Calculated properties

| Crystal | Case | Functional | net atomic charge of Ir in the product from Hirshfeld population analysis [e] |
|---|---|---|---|
| gas-phase oxidative addition IrCp(CO) + SiH2Cl2 → IrH(SiHCl2)Cp(CO) | - | ωB97X-D3(BJ) | 0.06 |
| formation of IrH2(acac)(cod) from Ir(acac)(cod) and H2 by gas-phase oxidative addition | acac: acetylacetonate, cod: 1,5-cyclooctadiene | ωB97X-D3(BJ) | 0.21 |